First-principles data

compound	space group	case	functional	remark	result
CsCl-type nickel monoaluminide	-	+4.5% [110]/[001] shear strain	DFT-r2SCAN	-	density of states within about 0.2 eV of the Fermi level 0.405 states/eV per atom; mean Fermi velocity 7.166 10⁵ m/s; energy relative to the unstrained cell 10.56 meV/atom; shear stress 6.324 GPa
ZrPtGa	P63/mmc	-	PET-OMat-S (machine-learned potential)	-	lowest optical phonon at the zone centre (negative if imaginary) 35.83 cm⁻¹
TiIr2Ga	P4/mmm	-	DFT-r2SCAN	-	volume 14 Å³ per atom
LaLuO3 (lanthanum lutetium oxide)	P-6m2	-	DFT (LDA)	doubtful: it includes the strain energy of another functional's geometry	formation energy -3.6 eV per atom
Cs2Li4BiSb	Pmm2	-	DFT-PBEsol	-	transverse speed of sound in a polycrystal 1.550 km/s; elastic Debye temperature 162.0 K
In2Al3As3P2	R3m	(0001) plane strained biaxially by +0.5%	DFT-r2SCAN	-	strain normal to the (0001) plane -0.260 %
Cu2C4N2H4IBr	P1	-	PBEsol+D3	-	calculated band gap 0.8 eV
YCo2P2	I4/mmm	(100) plane strained biaxially by -2.4%	revTPSS	-	net magnetic moment 0.3 μB per atom
MgZn4Se2Te3	R3m	-	DFT-HSE06	without LO-TO splitting	highest zone-center phonon frequency 302 cm⁻¹
Mn2Ge	P63/mmc	+4.5% [0001]/[11-20] shear strain	DFT-r2SCAN	-	mean distance to the nearest neighbour 2.515 Å; shortest distance from Ge to its first shell of neighbours 2.451 Å; longest distance from Ge to its first shell of neighbours 2.830 Å
ZnGeO3 (zinc metagermanate)	Amm2	[010] axis strained uniaxially by +1%	DFT (LDA)	-	volume 14 Å³ per atom
Li3WO3F3	R3	-	Hartree-Fock	-	elastic constant C33 134.1 GPa; elastic constant C44 18.65 GPa; Poisson's ratio (Hill average) 0.307; longitudinal speed of sound in a polycrystal 4.549 km/s; transverse speed of sound in a polycrystal 2.401 km/s; elastic Debye temperature 365.2 K
Ti2Si	I4/mcm	-	DFT-PBEsol	-	density of states within about 0.4 eV of the Fermi level 0.664 states/eV per atom
In2Ga2SbN5	R3m	-	DFT-PBEsol	-	density of states within about 0.2 eV of the Fermi level 0.342 states/eV per atom
Co5PtNi2	I4/mmm	-	DFT (LDA)	doubtful: it includes the strain energy of another functional's geometry	formation energy 0.0 eV per atom
La6Ge2SeS3	C2	-	DFT-HSE06	-	formation energy -1.9 eV per atom